Simulation summary

We ran DFT (r2SCAN) on ScAu in Pm-3m and found that its crystallographic density Dx is 10.38 g/cm^3, its E_coh per atom is 4.56 eV atom⁻¹ and its N(EF) is 0.587 per eV per atom. When monoclinic ZrTe3 in P21/m is calculated with rev-vdW-DF2, the crystallographic density Dx is 6.77 g/cm^3, the energy relative to the most stable decomposition products is -29 meV/atom and the N(EF) is 0.32 per eV per atom. Experimentally, it has a density of 6970 kg/m³. When K2Cd2O3 in P21/c is calculated with DFT (r2SCAN), the crystallographic density Dx is 4.58 g/cm^3, the energy relative to the most stable decomposition products is -1 meV/atom and the E_coh per atom is 3.04 eV atom⁻¹. When orthorhombic Sm2TlTe in Cmcm is calculated with r2SCAN+rVV10, the crystallographic density Dx is 8.81 g/cm^3 and the N(EF) is 0.48 per eV per atom. When VMn3P4 in Pm is calculated with DFT (r2SCAN), the crystallographic density Dx is 5.29 g/cm^3, the energy relative to the most stable decomposition products is 10 meV/atom, the E_coh per atom is 4.13 eV atom⁻¹ and the N(EF) is 0.42 per eV per atom. We ran HSEsol on monoclinic Zn8Ge8BiSb15 in C2 and found that its crystallographic density Dx is 5.84 g/cm^3 and its energy relative to the most stable decomposition products is 27 meV/atom. When sulvanite-type Cu3TaSe4 is calculated with DFT (r2SCAN), the crystallographic density Dx is 6.27 g/cm^3, the energy relative to the most stable decomposition products is -90 meV/atom and the E_coh per atom is 4.32 eV atom⁻¹. When cubic Sc31CrAg32 in Im-3m is calculated with DFT (r2SCAN), the crystallographic density Dx is 6.41 g/cm^3, the energy relative to the most stable decomposition products is 15 meV/atom, the E_coh per atom is 3.69 eV atom⁻¹ and the N(EF) is 0.69 per eV per atom. When trigonal ordered MoTe1.5Se0.5 in P3m1 is calculated with r2SCAN+rVV10, the crystallographic density Dx is 7.44 g/cm^3, the energy relative to the most stable decomposition products is 21 meV/atom and the E_coh per atom is 4.10 eV atom⁻¹. When tetragonal ZnGeTeO6 in P42nm is calculated with DFT (r2SCAN), the crystallographic density Dx is 6.41 g/cm^3, the energy relative to the most stable decomposition products is 10 meV/atom and the E_coh per atom is 4.17 eV atom⁻¹. We ran DFT (r2SCAN) on rutile WO2 and found that its crystallographic density Dx is 10.87 g/cm^3, its energy relative to the most stable decomposition products is 88 meV/atom and its N(EF) is 0.26 per eV per atom. In experiments on WO2 (MoO2 type, monoclinic, P21/c), the density is 10.82 g/cm³ (X-ray). We ran DFT (r2SCAN) on B1 LuS and found that its crystallographic density Dx is 8.92 g/cm^3, its energy relative to the most stable decomposition products is -16 meV/atom, its E_coh per atom is 5.71 eV atom⁻¹ and its N(EF) is 0.41 per eV per atom. We ran DFT (r2SCAN) on ZrIrCu in Cmcm and found that its crystallographic density Dx is 11.75 g/cm^3, its energy relative to the most stable decomposition products is -1 meV/atom, its E_coh per atom is 6.22 eV atom⁻¹ and its N(EF) is 0.59 per eV per atom. We ran DFT (r2SCAN) on monoclinic Tl2Au2P2Se6 in C2/m and found that its crystallographic density Dx is 6.81 g/cm^3, its energy relative to the most stable decomposition products is -7 meV/atom and its E_coh per atom is 3.02 eV atom⁻¹. We ran r2SCAN+rVV10 on trigonal HoAuS2 in P3m1 and found that its crystallographic density Dx is 7.98 g/cm^3 and its energy relative to the most stable decomposition products is 174 meV/atom. We ran r2SCAN+rVV10 on AgZn2AlO4 in Pmn21 and found that its crystallographic density Dx is 5.67 g/cm^3 and its E_coh per atom is 4.57 eV atom⁻¹.